DFT results

When the surface reaction BH2N(CH3)2_ads → N(CH3)2_ads + BH2_ads over Mo(110) is calculated with harmonic transition-state theory on r2SCAN+rVV10//rev-vdW-DF2 (remark: the same calculation in rev-vdW-DF2 missed its lab check on barriers), the lg(k_fwd/s⁻¹) at 200 °C is 1.4, the lg(k_fwd/s⁻¹) at 300 °C is 3.7, the lg(k_fwd/s⁻¹) at 400 °C is 5.3, the log10 kb (s⁻¹ per site, unit coverages) at 300 °C is 4.2 and the log10 of the reactive sticking coefficient at 300 °C is 0.0.
When gaseous ZnEt(NHMe) (name: ethyl(methylamido)zinc) is calculated with binary-encounter-Bethe (BEB) theory on Hartree-Fock orbitals with an ωB97M-V threshold (remark: not checked against measurements), the electron-impact ionisation rate coefficient for Maxwellian electrons at kT = 2 eV is 5.4e-16 m³/s, the electron-impact ionisation rate coefficient for Maxwellian electrons at kT = 3 eV is 3.5e-15 m³/s, the electron-impact ionisation rate coefficient for Maxwellian electrons at kT = 5 eV is 2e-14 m³/s and the electron-impact ionisation rate coefficient for Maxwellian electrons at kT = 10 eV is 9.7e-14 m³/s.
We ran LC-ωPBE-D3(BJ)/SMD//B3LYP-D4 on the aqueous cleavage of the Ge-O bond of GeH(GeH3)2-OH (a cluster model of germanium) by F⁻ (with 3 extra explicit water molecules and 1 M etchant, via an associative route) (remark: this method missed its lab check; rough, as its top isn't a saddle) and found that its Gibbs free energy barrier at 25 °C (largest rise from the reactants or any preceding minimum) is 89.5 kJ/mol and its lg(k/s⁻¹) per bond from Eyring theory at 25 °C and c(etchant) = 1 mol/L is -2.9.
We ran harmonic transition-state theory on rev-vdW-DF2 on surface decomposition of SiH3Br* to SiH2Br* + H* on the Si termination of Mo3Si(110) (remark: this method missed its lab check on barriers; it probably has a faster way to split) and found that its lg(k_fwd/s⁻¹) at 200 °C is 10.9, its lg(k_fwd/s⁻¹) at 300 °C is 11.3, its lg(k_fwd/s⁻¹) at 400 °C is 11.7 and its log10 of the reactive sticking coefficient at 300 °C is 0.0.
We ran ωB97M-V//r2SCAN+rVV10 on NH2 adsorbed on Cl-terminated Si(100)-(2×1) with one Cl per dimer atom (coverage 0.85 × 10¹⁴ cm⁻², molecular state) (remark: not checked against measurements; at best metastable, as a reacted form is lower in r2SCAN+rVV10; a bond of the surface opens) and found that its adsorption energy E_ads (negative = exothermic) is -1.86 eV.
When a free-standing 0.74 nm thick (111) film of NiAl (Pm-3m) (9 atomic layers, both faces Al-terminated, with 7.1 F atoms/nm² adsorbed in an ordered layer on the top face, 300 K, current along [10-1]) is calculated with RPBE on rescaled r2SCAN geometries (remark: not checked against measurements), the G_ball/W (ΔEF = -0.2 eV) is 7.21 G₀/nm, the G_ball/W (ΔEF = -0.1 eV) is 8.02 G₀/nm, the G_ball/W (ΔEF = +0.1 eV) is 10.2 G₀/nm and the G_ball/W (ΔEF = +0.2 eV) is 10.2 G₀/nm.
When the reaction O-H* + Mo(NMe2)4 → O-Mo(NMe2)3* + HNMe2 (Mo(NMe2)4 = tetrakis(dimethylamido)molybdenum) at a full inhibitor layer of acetic acid (bound by AcOH + OH* → C2H3O2* + H2O; 3.4 per nm²), less one molecule per cell, on a-SiO2 (4.1 OH/nm²) (in-plane cell area 1.45 nm², pressure of the gas 10 Pa) is calculated with transition-state theory on HSE06-D3(BJ)//r2SCAN+rVV10 (remark: not checked against measurements; from a constrained structure, not a true saddle; one patch of a glass that a learned potential made; the slab has a lower form; with estimated vibrations), the activation energy of the reaction from the adsorbed state, from the local Arrhenius slope at 250 °C is 0.33 eV, the lg(k/s⁻¹) for the reaction starting from the adsorbed state, 250 °C is 9.9, the base-10 logarithm of the reverse rate coefficient in s⁻¹ at 250 °C is 5.5 and the decadic logarithm of the reaction probability per incident molecule at 250 °C is -8.3.
We ran r2SCAN+rVV10 on rescaled rev-vdW-DF2 geometries on outward diffusion of H at the Si-terminated IrSi(011) surface (axes b < a < c, the most weakly bound atom of an adsorbed layer of 10.2 H atoms/nm² (8 per cell), with the others left on the surface, from its most stable site up to 2.15 Å deep to that on the surface) (remark: not checked against measurements) and found that its overall ΔE‡ (no ZPE correction) is 0.08 eV.
We ran LAK ΔSCF on r2SCAN geometries on an O atom (neighbours Ga at 1.84 Å (which has 4 O), Zn at 1.96 Å (4 O), In at 2.04 Å (4 O); 2.72 Å from the defect) at an O vacancy (charge +2; the missing O was bonded to 2 In and 1 Zn; nearest metals In at 2.3 Å, In at 2.6 Å, Zn at 2.8 Å, Ga at 2.9 Å and Ga at 3.4 Å) in a-In–Ga–Zn–O with cation ratio In:Ga:Zn = 3:2:1 (remark: not checked against measurements; a learned potential made the glass; without the cell's charged background, about 0.2 eV higher per unit of positive charge) and found that its ΔEB(O 1s) with respect to the pristine-film O average is 0.23 eV.
When 1T-Nb2CS2 (r2SCAN-optimized geometry) is calculated with r2SCAN + spin-orbit coupling + Boltzmann transport with a constant relaxation time (remark: the same calculation in r2SCAN missed its lab check on Hall coefficients for a constant mean free path; without dispersion, so weakly bound layers or chains may lie too far apart; so anisotropic that a polycrystal's value can lie far from the mean; numerically unsure, as it hardly conducts in one direction), the ordinary low-field Hall coefficient RH for B ∥ a at 295 K (negative for electrons) is -0.335 ×10⁻¹⁰ m³/C, the ordinary Hall coefficient R0 in the low-field limit (T = 295 K, H ∥ c, negative for electrons) is -2.70 ×10⁻¹⁰ m³/C and the direction-averaged initial slope dρ_H/dB of the ordinary Hall resistivity at 295 K (negative if electron-like) is -1.12 ×10⁻¹⁰ m³/C.
We ran PBE0-D3(BJ)/SMD//B3LYP-D4 on the oxidation of SiH2(OH)–SnH3 (SiGeSn model cluster) at the Si–Sn bond by CH3COOOH(aq) (stepwise oxidation mechanism, 3 additional explicit waters, etchant concentration 1 mol/L) (remark: this method missed its lab check) and found that its Gibbs free energy of association of the separated reactants into the reactant complex at 25 °C is 13.1 kJ/mol, its Gibbs activation energy ΔG‡ of TS1 measured from the separate reactants (2 H transfers with formation of the Si-O bond, 25 °C) is 56.4 kJ/mol, its relative Gibbs energy of the intermediate adduct (25 °C, separated reactants taken as zero) is 55.6 kJ/mol, its free energy of the second transition state (formation of the Sn-O bond, cleavage of the Si-Sn and O-O bonds and hydrogen transfer) with respect to the isolated reactants at 25 °C is 63.5 kJ/mol and its G(product complex) − G(separated reactants) at 25 °C is -431.3 kJ/mol.
We ran r2SCAN on r2SCAN+rVV10 geometries on a Si atom (bonded to 4 F, and to 2 O of the surface) of intact adsorbed SiF4 on a-HfO2 (6.7 OH/nm²) (adsorption density 0.84 nm⁻²) (remark: one small patch, and a learned potential made the glass) and found that its Si Bader charge (ground state) is 3.29 e, its Bader atomic charge q(Si) in the core-hole final state, hole charge counted is 3.53 e and its adsorbate Bader electron gain in the core-hole state (overstates charge transfer) is 0.37.
When gaseous GeH2F2 (name: difluorogermane) is calculated with binary-encounter-Bethe (BEB) theory on Hartree-Fock orbitals with an ωB97M-V threshold (remark: not checked against measurements), the total electron-impact ionization cross section at 200 eV is 4.53 Å², the total electron-impact ionization cross section at 500 eV is 2.88 Å² and the total electron-impact ionization cross section at 1000 eV is 1.81 Å².
When an additional cadmium atom in the amorphous Al2O3 matrix (net charge +2, mean of the cells) is calculated with PBEsol on r2SCAN geometries (remark: not checked against measurements; a learned potential made the glass; a lower path may be missing), the barrier for 10 Å migration out of its deepest site is 3.16 eV.
We ran B3LYP-D4/C-PCM on the silicon nitride wet-etch step in which water, aided by HF, cleaves the Si-N bond of the model cluster Si(NHSiH3)2F-NHSiH3 in aqueous solution (with 3 extra explicit water molecules and 1 M etchant, via an associative route) (remark: this method missed its lab check; ωB97M-V's Si-N barriers are far below those from measured etch rates) and found that its Gibbs free energy increase at 25 °C between the two points that define the ωB97M-V barrier is 53.8 kJ/mol.
When CaNi2Si (P6_3/mmc) (r2SCAN-optimized geometry) is calculated with HSE06, the areal ballistic conductance for transport normal to the (0001) plane is 0.353 ×10¹⁵ S/m², the areal ballistic conductance for transport normal to the (10-10) plane is 0.866 ×10¹⁵ S/m², the areal ballistic conductance for transport normal to the (11-20) plane is 0.858 ×10¹⁵ S/m² and the areal ballistic conductance for transport normal to the (10-11) plane is 0.827 ×10¹⁵ S/m².